DFT results

[MS-PBEl] Re2 Ta1 Ti1 (space group Pmmm, orthorhombic): D(E) averaged from about 0.2 eV below to about 0.2 eV above E_F = 0.499 states/eV per atom, mean magnitude of the group velocity on the Fermi surface = 6.003 10⁵ m/s
[SCAN] Ca2 Si1 Zn1 (space group Amm2, orthorhombic): D(E) averaged from about 0.2 eV below to about 0.2 eV above E_F = 0.440 states/eV per atom, mean magnitude of the group velocity on the Fermi surface = 4.029 10⁵ m/s
[r²SCAN+D3(BJ)-ATM] Cu1 Mg1 Si2 Sr1 (space group I-4m2, tetragonal), on the lattice of SrMgAuSi2: D(E) averaged from about 0.2 eV below to about 0.2 eV above E_F = 0.227 states/eV per atom
[r²SCAN+SOC] Cu1 Pd1 Sr2 (space group R3m, rhombohedral), -3% biaxial strain in the (11-20) plane, other dimensions held: D(E) averaged from about 0.2 eV below to about 0.2 eV above E_F = 0.635 states/eV per atom, mean magnitude of the group velocity on the Fermi surface = 4.872 10⁵ m/s, E(ε) − E(0) = 11.38 meV/atom, mean in-plane normal stress in the tension-positive convention = -2.020 GPa
[WC] Au1 Pd4 (space group C2/m, monoclinic): D(E) averaged from about 0.2 eV below to about 0.2 eV above E_F = 1.759 states/eV per atom
[r2SCAN] Ta2 V2 W3 (space group R-3m, rhombohedral): D(E) averaged from about 0.2 eV below to about 0.2 eV above E_F = 0.990 states/eV per atom
[PBEsol] Mo2 N1 Ta1 (space group C2/m, monoclinic), on the lattice of TaV2N: D(E) averaged from about 0.2 eV below to about 0.2 eV above E_F = 0.504 states/eV per atom, mean magnitude of the group velocity on the Fermi surface = 5.523 10⁵ m/s
[optB86b-vdW] Ca1 N1 Zn1 (space group P4₂/mmc, tetragonal): D(E) averaged from about 0.2 eV below to about 0.2 eV above E_F = 0.406 states/eV per atom
[LDA] Hf1 Zn3 Zr2 (space group P4/mmm, tetragonal): D(E) averaged from about 0.2 eV below to about 0.2 eV above E_F = 0.240 states/eV per atom
[r²SCAN+rVV10] Cu1 In1 Sn1 (space group P6₃mc, hexagonal): D(E) averaged from about 0.2 eV below to about 0.2 eV above E_F = 0.399 states/eV per atom
[r2SCAN] ordered Au₂Te₀.₅Se₂.₅ (space group I4/m, tetragonal), on the lattice of Ag4TeSe5: D(E) averaged from about 0.2 eV below to about 0.2 eV above E_F = 0.445 states/eV per atom
[WC] ordered TaSi₀.₅Ge₁.₅ (space group Cm, monoclinic): D(E) averaged from about 0.2 eV below to about 0.2 eV above E_F = 0.278 states/eV per atom
[HLE17] PdGe2TeS4Se (space group P1), on the lattice of PdPt2TeS4Se: D(E) averaged from about 0.2 eV below to about 0.2 eV above E_F = 0.199 states/eV per atom
[BLYP] rock-salt NbC (space group Fm-3m): D(E) averaged from about 0.2 eV below to about 0.2 eV above E_F = 0.397 states/eV per atom, mean magnitude of the group velocity on the Fermi surface = 7.561 10⁵ m/s
[r2SCAN] Au1 Cu1 Mg1 Sc1 (space group F-43m, cubic), on the lattice of MgScIrCu: D(E) averaged from about 0.2 eV below to about 0.2 eV above E_F = 0.485 states/eV per atom, mean magnitude of the group velocity on the Fermi surface = 6.604 10⁵ m/s, direction-averaged Drude plasma frequency = 6.063 eV, mean ρ_0 × λ over crystal directions = 9.440 10⁻¹⁶ Ω m²
[r2SCAN] ordered Y₃Sn₀.₅Ge₀.₅C (space group Fm-3m, cubic): D(E) averaged from about 0.2 eV below to about 0.2 eV above E_F = 0.413 states/eV per atom
[BEEF-vdW] C2 P1 Si1 W4 (space group P-6m2, hexagonal), on the lattice of Nb4SiC2P: D(E) averaged from about 0.2 eV below to about 0.2 eV above E_F = 0.563 states/eV per atom
[r2SCAN] WC-type NbN (space group P-6m2), +1.5% shear strain between [11-20] and [1-100]: D(E) averaged from about 0.2 eV below to about 0.2 eV above E_F = 0.086 states/eV per atom, E(ε) − E(0) = 1.440 meV/atom, stress in shear = 2.893 GPa
[r2SCAN] C3 Ge2 Si5 (space group I-4m2, tetragonal): D(E) averaged from about 0.2 eV below to about 0.2 eV above E_F = 0.149 states/eV per atom
[LDA] Hf2 S1 (space group P6₃/mmc, hexagonal): D(E) averaged from about 0.2 eV below to about 0.2 eV above E_F = 0.437 states/eV per atom
[TASK] C1 Ge5 Si2 (space group P3m1, trigonal), +1.5% uniaxial strain along [11-20], other dimensions held: D(E) averaged from about 0.2 eV below to about 0.2 eV above E_F = 0.054 states/eV per atom
[HSE12s+SOC] Ag1 Ca1 Ge2 Pt1 (space group I-4m2, tetragonal): D(E) averaged from about 0.2 eV below to about 0.2 eV above E_F = 0.362 states/eV per atom
[PBEsol] hexagonal HfB₂, +3% uniaxial strain along [11-20], other dimensions held: D(E) averaged from about 0.2 eV below to about 0.2 eV above E_F = 0.100 states/eV per atom, E(ε) − E(0) = 16.00 meV/atom, uniaxial tensile stress (negative in compression) = 17.12 GPa
[HSE06] B2 Ir1 Ni1 Sr1 (space group I-4m2, tetragonal): D(E) averaged from about 0.2 eV below to about 0.2 eV above E_F = 0.252 states/eV per atom
[vdW-DF-cx] Cd5 Cu1 (space group Pmmm, orthorhombic), on the lattice of Ag5Cu: D(E) averaged from about 0.2 eV below to about 0.2 eV above E_F = 0.297 states/eV per atom
[LDA (VWN)] hexagonal Mn₃Ge (space group P6₃/mmc, hexagonal): D(E) averaged from about 0.2 eV below to about 0.2 eV above E_F = 1.633 states/eV per atom, spin polarisation in the vicinity of the Fermi level = -19.23 %, maximum site-projected spin moment = 2.257 Bohr magnetons; vs experimental value: ordered moment = 2 μB (hexagonal, for Mn, neutron diffraction)
[HSE06] D022 VPt₃, +0.75% uniaxial strain along [110]: D(E) averaged from about 0.2 eV below to about 0.2 eV above E_F = 0.596 states/eV per atom, spin polarisation in the vicinity of the Fermi level = 55.69 %, maximum site-projected spin moment = 1.912 Bohr magnetons, E(ε) − E(0) = 0.822 meV/atom, uniaxial tensile stress (negative in compression) = 2.260 GPa; vs experimental value: unstrained VPt3 (phase not stated): ordered moment = 1 μB (for V, 1.7 K, atomically ordered)
[PBEsol] SrLaCu (space group Cmcm): D(E) averaged from about 0.2 eV below to about 0.2 eV above E_F = 1.202 states/eV per atom, Hill shear modulus = 10.44 GPa, polycrystalline Young's modulus (Hill) = 27.10 GPa, Poisson's ratio (Voigt–Reuss–Hill average) = 0.298, polycrystalline longitudinal elastic wave velocity v_l = 2.724 km s⁻¹, polycrystalline shear wave velocity = 1.460 km s⁻¹
[HSE06] Co2 Ge2 Zr1 (space group I4/mmm, tetragonal), +1.6% biaxial strain in the (110) plane: D(E) averaged from about 0.2 eV below to about 0.2 eV above E_F = 0.338 states/eV per atom, E(ε) − E(0) = 8.538 meV/atom, mean in-plane normal stress in the tension-positive convention = 5.775 GPa
[LDA] N4 Nb1 Ru1 Zr2 (space group Pmm2, orthorhombic): D(E) averaged from about 0.2 eV below to about 0.2 eV above E_F = 0.616 states/eV per atom
[OFR2] Pt1 V1 (space group P4/mmm, tetragonal) (remark: doubtful: the average over energy may be far from the value at the Fermi level itself, and can even change the other way): D(E) averaged from about 0.2 eV below to about 0.2 eV above E_F = 0.661 states/eV per atom
[PBEsol] Ag3 Cu1 Ni1 (space group Cm, monoclinic): D(E) averaged from about 0.2 eV below to about 0.2 eV above E_F = 0.436 states/eV per atom